Calculated properties

Compound	System	Functional	Remark	Result
non-crystalline CaMgSi2O6	reaction Si-O + NH3 → Si-NH2 + H-O of one molecule with one Si-O bond, at a representative 1.68 Å Si–O bond, with the attacked Si coordinated by 4 O, and the leaving O by 2 Si and 1 Mg at 96° and 126° to that bond	r2SCAN+rVV10	a learned potential made the glass; other bonds change too; includes a lasting rearrangement of the glass	zero-point correction to the energy of the molecule beside the bond before it reacts (relative to the free gas and the empty glass) 0.15 eV; zero-point correction to the reaction energy (from the free gas and the empty glass) 0.13 eV
non-crystalline GeS2	reaction S-S + H2O → S-OH + H-S of one molecule with one S-S bond, representative 2.05 Å S–S bond, attacked S with 1 S + 1 Ge neighbours, leaving S with 1 S + 1 Ge at 101° to the bond	r2SCAN+rVV10	a learned potential made the glass	zero-point correction to the energy of the molecule beside the bond before it reacts (relative to the free gas and the empty glass) 0.06 eV; zero-point correction to the reaction energy (from the free gas and the empty glass) 0.02 eV
B- and P-doped silica glass with B:P:Si = 3:2:14 (simulated as Si28B6P4O75)	reaction Si-O + HBr → Si-Br + H-O of one molecule with one Si-O bond, single 1.62 Å bond picked for low TS energy, attacked Si 4-fold coordinated by O, leaving O 2-fold coordinated by Si, bond angle at that O 137°	r2SCAN+rVV10	the glass is a bond-switching model	zero-point correction to the energy of the molecule beside the bond before it reacts (relative to the free gas and the empty glass) 0.03 eV; zero-point correction to the reaction energy (from the free gas and the empty glass) 0.14 eV
porous methylated silica glass (SiCOH) containing two CH3 groups per three Si (modeled by Si27C18O45H54)	reaction Si-O + CH3OH → Si-OCH3 + H-O of one molecule with one Si-O bond, at one 1.63 Å bond selected for a low product energy, attacked Si coordinated by 3 O and 1 C, leaving O by 2 Si, Si–O–Si angle 138°	r2SCAN+rVV10	the glass is a bond-switching model	zero-point correction to the energy of the molecule beside the bond before it reacts (relative to the free gas and the empty glass) 0.04 eV; zero-point correction to the reaction energy (from the free gas and the empty glass) 0.05 eV
non-crystalline SiOCN with 11 atom % H (represented by Si40O40N18C10H14)	reaction Si-N + CH3OH → Si-OCH3 + H-N of one molecule with one Si-N bond, single site selected for a low product, r(Si–N) = 1.75 Å, 2 O + 2 N on the attacked Si, 3 Si on the leaving N, angles to the bond 125°/126°	r2SCAN+rVV10	the glass is a bond-switching model	zero-point correction to the energy of the molecule beside the bond before it reacts (relative to the free gas and the empty glass) 0.05 eV; zero-point correction to the transition-state energy (relative to the free gas and the empty glass) -0.06 eV; zero-point correction to the reaction energy (from the free gas and the empty glass) 0.08 eV
PSG with a cation fraction P/(P + Si) of 1/9 (model Si32P4O74)	reaction P-O + H2S → P-SH + H-O of one molecule with one P-O bond, one representative bond, r = 1.55 Å, attacked atom P (neighbors O ×4), leaving atom O (neighbors P ×1, Si ×1, bond angle 152°)	r2SCAN+rVV10	the glass is a bond-switching model	zero-point correction to the energy of the molecule beside the bond before it reacts (relative to the free gas and the empty glass) 0.09 eV; zero-point correction to the reaction energy (from the free gas and the empty glass) 0.12 eV
FSG (SiOF) with 7 at.% F (modeled as Si36F8O68)	reaction Si-O + H2S → Si-SH + H-O of one molecule with one Si-O bond, single 1.63 Å bond picked for low TS energy, attacked Si 4-fold coordinated by O, leaving O 2-fold coordinated by Si, bond angle at that O 132°	r2SCAN+rVV10	the glass is a bond-switching model	zero-point correction to the energy of the molecule beside the bond before it reacts (relative to the free gas and the empty glass) 0.05 eV; zero-point correction to the reaction energy (from the free gas and the empty glass) 0.15 eV